DFT results

* Cu21OTe16 (Pm): DFT-r2SCAN bulk elastic modulus 47 GPa
* BiHf4S3 (P-6m2): DFT-r2SCAN bulk elastic modulus 139 GPa
* Al1 Ga1 In2 Si1 Te4 (P1): perturbation theory (r²SCAN) high-frequency dielectric constant used as input to AMSET 9.4
* Ca1 Cu6 O8 (Fm-3m): DFT-r2SCAN solar absorptance of a flat surface 70 %, luminous transmittance in daylight (10 nm film) 66 %, plasmonic quality factor −ε1/ε2 at 633 nm 0.00, spectral reflectance at 633 nm 24 %, mean imaginary relative permittivity ε″ due to interband transitions in the 800–2500 nm range 10.0, ⟨σ_abs⟩/V over the 700–1350 nm band for a small sphere in H₂O 11.0 μm² per μm³
* Al2 Se1 Sn1 (I-42d), temperature: 300: Boltzmann equation in PET-MAD, on a structure that the potential relaxed and DFT didn't coherence fraction κC/κL at room temperature (MLIP, BTE) 1.00 %, 4ph share of the total scattering rate of heat-carrying phonons at room temperature (phonon BTE with an ML potential) 14.0 %, mean free path above which phonons carry half of the heat at room temperature (Boltzmann transport, machine-learned potential) 162.4 nm, lattice contribution to the a-axis thermal conductivity at room temperature (MLFF + BTE) 9.13 W/(m K), BTE-calculated LTC along the b axis at room temperature using a machine-learning force field (MLFF) 9.13 W/(m K), phonon thermal conductivity along the c axis at room temperature from the BTE with an ML potential 7.81 W/(m K)
* Se2 W1 (100) (C2/m): r²SCAN+rVV10 workfunction 5.23 eV; vs measured: Se2 W1 (P63/mmc): work function = 5.5 eV (single crystal, p-type, exfoliated bulk crystal, UPS)
* Ir4 Ni1 W5 (P21/m): DFT-r2SCAN volume per atom 14.5 Å³ per atom
* Gd2Ni2O7 (Fd-3m), gap: HSE06, wavelength: 589, thickness: 500: r²SCAN with independent particles and HSE06's gap, at long wavelengths independent-particle refractive index in the long-wavelength limit 3.10, static birefringence Δn (IPA) 0.001
* Ti3NiN (Cmcm): r²SCAN, from the Fermi surface ⟨ħω_p⟩ 3.08 eV
* Mo2O3 (R-3c), temperature: 300: Boltzmann equation in the hybrid HSE06 (remark: without scattering by spins, k-mesh untested) direction-averaged lattice thermal conductivity κ_lat at room temperature from the HSE06 phonon BTE 9.43 W/(m K), HSE06 Boltzmann-transport lattice thermal conductivity κl along the poorest-conducting direction at room temperature 5.33 W/(m K), max-to-min anisotropy ratio of the phonon thermal conductivity at room temperature from HSE06 BTE calculations 3.31
* Br2 Cl2 Cs1 K1 Mg1 (Pmc21), temperature: 300: Boltzmann equation in r²SCAN mean phonon Γ/ω at room temperature (r2SCAN BTE) 8.83 %
* C2 Mg2 Re1 (011) (Pnma): DFT-r2SCAN workfunction 3.42 eV
* Rb3SbF6 (P21/c): r²SCAN+rVV10 volume per atom 20.7 Å³ per atom
* Mo2 Tc1 (I4/mmm): isotropic Eliashberg theory in r²SCAN superconducting Tc within the isotropic approximation to Eliashberg theory 16.3 K
* ordered K1.5Na1.5ScIn2O6 (C2/m): a photodiode's simulation (drift-diffusion, with HSE06's gap and AMSET on r²SCAN's bands) photodiode 3 dB bandwidth 6.33 GHz, bandwidth-efficiency product 6.33 GHz, saturation photocurrent density 509.1 A/cm², QE (λ = 248 nm) 100 %
* In1 P1 Ru2 (Pmmn): DFT-r2SCAN shear modulus 73 GPa, Young's modulus 192 GPa